First-principles data

Calculations on the dissociation of adsorbed CH<sub>3</sub>CH<sub>2</sub>I into adsorbed C<sub>2</sub>H<sub>5</sub> and I on O-precovered Ru(0001) (9.8 O atoms per nm²) (cell cross-section 1.02 nm^2) with RPBE//rev-vdW-DF2 (remark: not checked against measurements; the layer rearranges into a higher form than its reference, and a lower one may exist) yield a reaction energy E<sub>rxn</sub>, non-interacting separate adsorbates of -0.10 eV. With DD-r2SCAN, we obtain for a nearest-neighbor Va<sub>Ga</sub>–Fe<sub>Ga</sub> pair in wurtzite GaN (minimum-energy configuration at every charge state) (remark: the spin is unsure; not checked against measurements) an ε(0/-) − E<sub>v</sub> of 1.71 eV, a linear pressure coefficient of ε(0/-1) − E<sub>VBM</sub> of -1 meV/GPa and a pressure coefficient of the energy separation from the (0/-1) level up to the CBM of 39 meV/GPa. Calculations on Ir(CH<sub>2</sub>CHCH)(CO)<sub>3</sub>* → Ir(CO)<sub>3</sub>* + CH<sub>2</sub>CHCH* on Ir(100) with RPBE//rev-vdW-DF2 (remark: this method puts whole depositions too far uphill) yield a reaction energy E<sub>rxn</sub>, non-interacting separate adsorbates of -0.43 eV. Calculations on CH<sub>3</sub>C* → CH<sub>2</sub>C* + H* over the clean Al-terminated D023-ZrAl<sub>3</sub>(110) surface with harmonic transition-state theory on RPBE//rev-vdW-DF2 yield a lg(k<sub>fwd</sub>/s⁻¹) at 200 °C of 5.3, a lg(k<sub>fwd</sub>/s⁻¹) at 300 °C of 6.5, a lg(k<sub>fwd</sub>/s⁻¹) at 400 °C of 7.4 and a log10(k<sub>rev</sub>/s⁻¹) at 300 °C, per site at unit coverages of 7.5. With r2SCAN, we obtain for an In atom (bonded to 5 O and 1 H; to 6 O without the defect; 1.95 Å from the defect) at an O vacancy with one H 4.6 Å away (charge -1; as H on metal; the missing O was bonded to 3 In and 1 Zn; the metals nearest to the vacant site are In at 1.7 Å, In at 2.3 Å, In at 2.5 Å, In at 2.5 Å and Zn at 3.5 Å) in indium zinc oxide (amorphous, 1 In per 1 Zn) (remark: such values missed their lab check, which had only other elements; a learned potential made the glass; it may ionize in a larger cell; metals trap two of the electrons, and in HSE06 such forms are almost never as stable as charge +1) an indium-115 quadrupolar coupling C_Q of 111 MHz and an EFG asymmetry parameter η of 0.54. Calculations on a Ga atom (bonded to 5 O at 1.86 to 2.04 Å) in gallium zinc oxide (amorphous, 1 Ga per 1 Zn) (undefected host, quenched structure no. 7) with HSE06 on r2SCAN geometries (remark: such values missed their lab check; a learned potential made the glass) yield a ⁷¹Ga quadrupole coupling constant (C_Q) of -12.1 MHz. With HISS, we obtain for a nearest-neighbor H<sub>i</sub>–B<sub>Al</sub> pair in wurtzite AlN (M<sub>tot</sub> = 0 μ_B at q = +1, M<sub>tot</sub> = 1 μ_B at q = 0) (remark: one charge is never the lowest (negative U); such barriers missed their lab check, and real ones can be far lower) a classical barrier for electron capture at charge state +1 (configuration-coordinate diagram) of 0.40 eV, an E<sub>b</sub> (Marcus), electron capture, q = +1 of 0.06 eV and a classical hole capture barrier at charge 0 from the configuration coordinate diagram of 2.31 eV. Calculations on gaseous InMe(NEtMe) (name: (ethylmethylamido)(methyl)indium) with G0W0@ωB97X-D3(BJ)//ωB97X-D3(BJ) (remark: not checked against measurements) yield an ionisation energy of occupied level 1, counted from the highest, degenerate levels grouped of 7.3 eV, an ionisation energy of occupied level 2, counted from the highest, degenerate levels grouped of 7.8 eV, an ionisation energy of occupied level 3, counted from the highest, degenerate levels grouped of 9.6 eV, an ionisation energy of occupied level 4, counted from the highest, degenerate levels grouped of 10.2 eV, an ionisation energy of occupied level 5, counted from the highest, degenerate levels grouped of 12.1 eV and an ionisation energy of occupied level 6, counted from the highest, degenerate levels grouped of 12.3 eV. With r2SCAN, we obtain for La on Si's site with added H near the interface of nitrided SiO2 on the polar faces of 4H-SiC (2.9 Å deep on the 4H-SiC side of interface 1, nitrided SiO<sub>2</sub>/Si-face 4H-SiC(0001)) (remark: one site in one model; not checked against measurements) a defect level (+1/0) above E<sub>V</sub> of 4H-SiC of 0.55 eV and a defect level (0/-1) above E<sub>V</sub> of 4H-SiC of 1.88 eV. Calculations on CdTe in F-43m (pure shear stress on the (110) plane in the [1-10] direction) with r2SCAN (remark: past the first instability in r2SCAN) yield a Cd-Te bond length (most elongated bond of this type) under a shear strain of 49% of 2.893 Å, a Cd-Te bond length (most elongated bond of this type) under a shear strain of 52.5% of 2.908 Å, a Cd-Te bond length (most elongated bond of this type) under a shear strain of 56% of 2.926 Å, a Cd-Te bond length (most elongated bond of this type) under a shear strain of 59.5% of 2.948 Å, a Cd-Te bond length (most elongated bond of this type) under a shear strain of 61.3% of 2.959 Å and a Cd-Te bond length (most elongated bond of this type) under a shear strain of 63% of 2.971 Å. With HISS, we obtain for the point defect C<sub>O</sub> in alpha-Al<sub>2</sub>O<sub>3</sub> in R-3c (M<sub>tot</sub> = 1 μ_B at q = +1, M<sub>tot</sub> = 2 μ_B at q = 0) (remark: one charge is never the lowest (negative U); a lower electronic state was found; the carrier changes its orbital on the way; one vibration describes it poorly; from an extrapolated curve; such barriers missed their lab check, and real ones can be far lower) a classical barrier for electron capture at charge state +1 (configuration-coordinate diagram) of 0.01 eV. With TASK on r2SCAN geometries, we obtain for AlP:O (F-43m, N_O = 7.6×10²⁰ cm⁻³, 3.12% of P sites) (neutral dopant in a 3m configuration, repeated periodically, cell clamped at the dopant-free r2SCAN lattice, SO coupling ignored) (remark: not checked against measurements) an impurity potential seen by electrons 0.00 eV from E<sub>C</sub> at a crystal momentum transfer of 1.15 Å⁻¹ (rms matrix element × V<sub>cell</sub>) of 85 eV Å³. Calculations on 4H-SiC (P63mc) doped with 3.8×10²⁰ cm⁻³ Al (0.781% of the C sublattice) (periodically repeated neutral dopants, k site coordinated by 4 Si, r2SCAN lattice constants of the pristine host, site symmetry 3m, no SOC) with r2SCAN (remark: not checked against measurements; another form is close in energy, and other methods may prefer it) yield a doping-induced valence band edge shift (aligned at the host cores) of -0.042 eV, a valence-band-edge spectral weight after doping of 87 %, an Al contribution to the valence band maximum of 0.2 %, a VBM exchange splitting ΔE<sub>ex</sub> (minority − majority) of 0.004 eV, a CBM energy of the doped crystal relative to the pristine CBM, after alignment at the host cores of 0.017 eV and a Bloch spectral weight of the CB edge of 98 %. Calculations on a surface Si atom (bonded to 3 C, and to Cl of the adsorbate; 0.2 Å below the adsorbate-free surface's top heavy atom; one of 2 alike) beside reacted SiCl4 (split into Cl3Si (on C and Si) and Cl (on Si)) on clean 4H-SiC (11-20) (adsorption density 0.93 nm⁻²) with HSE06 ΔSCF on r2SCAN+rVV10 geometries (remark: its lab check passed, but had no case like this; other products may be lower) yield a binding energy E<sub>b</sub> of the silicon 2p3/2 level with respect to the vacuum level of the surface without adsorbates (calibrated to one measured line) of 105.93 eV and an E<sub>B</sub>(Si 2p3/2) − E<sub>B</sub>(substrate Si 2p3/2) of 0.37 eV. With r2SCAN molecular dynamics, we obtain for one impact of a neutral 50 eV Ar atom on rearranged form of amorphous Si3N4 with NH2 and NH (incident at 75° from the normal, on a line that passes 0.93 Å from H 0.8 Å below the top and 1.55 Å from N 1.4 Å below the top, slab at 0 K, depths below the host's highest atom, negative above it) (remark: one trajectory, not a mean; a learned potential made the glass) a ΔE<sub>pot</sub> at 0.8 fs of -0.05 eV, a ΔE<sub>pot</sub> at 5 fs of -0.01 eV, a ΔE<sub>pot</sub> at 9.2 fs of 0.38 eV, a ΔE<sub>pot</sub> at 13.4 fs of 2.22 eV, a ΔE<sub>pot</sub> at 17.8 fs of 5.06 eV and a ΔE<sub>pot</sub> at 18.6 fs of 5.48 eV. Calculations on the reaction Cu(hfac)2(g) + Si2H6(g) → Cu(s) + 2 SiH3OC(CF3)(CHC(CF3)(O))(g) (hfac: hexafluoroacetylacetonate) with RPBE//rev-vdW-DF2 (remark: this method missed its lab check, putting depositions too far uphill) yield a reaction energy without zero-point or thermal corrections of -1.14 eV, a thermodynamic driving force as ΔG of reaction at 200 °C, each gas at 1 bar of -1.25 eV, a thermodynamic driving force as ΔG of reaction at 300 °C, each gas at 1 bar of -1.29 eV and a thermodynamic driving force as ΔG of reaction at 400 °C, each gas at 1 bar of -1.33 eV. With r2SCAN+rVV10//rev-vdW-DF2, we obtain for the reaction HI* → H* + I* on Al/Cu-terminated θ-CuAl2(101) (remark: not checked against measurements) a reaction energy E<sub>rxn</sub>, non-interacting separate adsorbates of -2.04 eV. With RPBE, we obtain for N diffusion along the Σ9 (221)[1-10] symmetric tilt grain boundary in fcc Rh (remark: the same calculation in r2SCAN missed its lab check) a segregation energy, E<sub>seg</sub>, with respect to the most stable bulk site in Rh (negative for attraction) of -0.94 eV. With PBEsol ΔSCF on r2SCAN+rVV10 geometries, we obtain for a C atom (in C3H9Si; bonded to 3 H and Si; one of 3 alike) of reacted SiMe3Cl (split into C3H10OSi (with OH from the slab, with no bond to the surface) and Cl (on Zn)) on hydroxylated wurtzite ZnO(10-10) with 3.0 on-top OH, 3.0 μ-OH and 3.0 H<sub>2</sub>O per square nanometre (adsorption density 0.75 nm⁻²) (remark: its lab check passed, but had no case like this; other products may be lower) a binding energy E<sub>b</sub> of the carbon 1s level with respect to the vacuum level of the surface without adsorbates (calibrated to one measured line) of 288.82 eV. With HSE06, we obtain for the point defect H<sub>i</sub> in ZB InP (charge 0, spin 1/2, about C3v symmetry, nucleus: In with 4 P at 2.55 to 2.56 Å, 4.23 Å from the atom with the most spin, mean of 3 alike) (remark: this charge is never the stable one; the isotropic part lacks core polarization) a Fermi contact hyperfine parameter a of ¹¹⁵In of 151 MHz and an axial hyperfine parameter b for indium-115 (with A∥ = a + 2b) of 6.68 MHz. Calculations on Si impurity at the bcc W Σ5 (210)[001] symmetric tilt GB (substituted for W, areal solute concentration 1.11 atoms/nm²) with LAK + Landauer transport (remark: the same calculation in r2SCAN missed its lab check on pure metals' clean boundaries; the functionals differ widely on the added resistance; may not be converged) yield an additional specific resistance due to the solute of 0.14 fΩ m², a Sharvin-corrected specific resistance of 1.73 fΩ m², a mean electron reflection probability of 56.4 % and a conductance per area from the Landauer formula of 0.3257 ×10¹⁵ S/m². With r2SCAN ΔSCF, we obtain for an O atom (bonded to 3 Hf at 2.06 to 2.17 Å and 1 Mg at 2.28 Å; bonded to the added Mg; 4.4 Å into the monoclinic HfO2(010) from the electrode's outer plane) at Mg on Hf's site (3.2 Å into the monoclinic HfO2(010) from the electrode's outer plane) in a stack of monoclinic HfO2(010) between Mo(110) electrodes with 5.6 more O per nm² (remark: atoms' shifts narrowly missed their lab check; one small model of the interface) an O 1s core-level shift relative to the same atom in the defect-free structure of -0.66 eV. Calculations on the reaction CH3* + H* → CH4(g) (recombinative desorption) at two bonded surface atoms (In-CH3 and As-H) on otherwise clean GaAs(110) (1.35 nm² cell) with HSE06-D3(BJ)//r2SCAN+rVV10 (remark: r2SCAN+rVV10 missed its lab check on barriers; a higher saddle may lie on the way) yield an activation energy E<sub>a</sub> of 1.65 eV and a backward barrier from the adsorbed products of 2.23 eV. Calculations on one N2 molecule in MgSiO<sub>3</sub> in non-crystalline form (energetically preferred site in one glass model, centered 2.5 Å from the nearest atom of the unperturbed network, closest approach N–Mg at 2.44 Å) with r2SCAN on r2SCAN+rVV10 geometries (remark: not checked against measurements; a learned potential made the glass; bonds of the glass change) yield a solution energy (relative to the free gas, negative if bound) of 0.32 eV.